First-principles data

When CaHf<sub>2</sub>Ir<sub>3</sub> in P4/mmm, no. 123 is calculated with r2SCAN, the shear modulus is 53.6 GPa, the Young's modulus is 143 GPa, the Poisson ratio is 0.33, the density is 14.6 g/cm³, the hydrostatic bulk modulus is 141 GPa and the universal anisotropy index is 0.35.
When BaCa<sub>2</sub>IrO<sub>5</sub> in Immm, no. 71 is calculated with r2SCAN, the shear modulus is 72.9 GPa, the Young's modulus is 186 GPa, the Poisson ratio is 0.27, the hydrostatic bulk modulus is 136 GPa, the universal anisotropy index is 0.75 and the bulk over shear modulus is 1.88.
When La<sub>3</sub>Ni<sub>7</sub>Ru<sub>2</sub> in R-3m, no. 166 is calculated with r2SCAN, the shear modulus is 48.3 GPa and the universal anisotropy index is 0.14.